First-principles data

[r²SCAN+rVV10] NaRhP₂O₇ (P2₁/c): E_form = -2.09 eV atom⁻¹
[r2SCAN] Nd₅NSe₄(103) slab (P-1): vacuum work function = 2.46 eV
[r2SCAN] PrAu₂Al₂(112) slab (P4/nmm): r²SCAN adsorption energy E_ads of molecularly adsorbed NH₃ = -1.02 eV
[PBEsol] Cd₄Ti₈N₇ (P-3m1), face: (0 1 5): area-averaged γ of the equilibrium crystal shape (ECS) = 0.91 J/m2, area fraction of the dominant facet family in the Wulff shape = 54 %, ECS flatness = 2.58, particle elongation (Gibbs–Wulff construction) = 1, Wulff crystal sphericity = 0.74, 5 nm particle formation energy = -1.347 eV atom⁻¹
[r²SCAN+rVV10] BaPd (Fm-3m): calculated band gap = 0.00 eV
[r2SCAN] KAlSiO4 (I-4): hole self-trapping energy = 0.80 eV, position of the hole polaron level relative to the valence band edge = 2.08 eV, O-site self-trapped hole (STH) level above the valence band edge = 2.08 eV
[the study of a defect (r²SCAN, against HSE06's band edges)] CuBe₂InSe₄ (I-4), Be-site Li: mid-gap defect formation energy in the most favourable chemical-potential limit = 0.21 eV
[r²SCAN+rVV10] YBe₂B₁₃ (C2/m): E_form = -0.22 eV atom⁻¹